compound; space group; functional; r2SCAN gap with the coupling [eV]
Li4CuH5; R-3m; r2SCAN + SOC; 1.38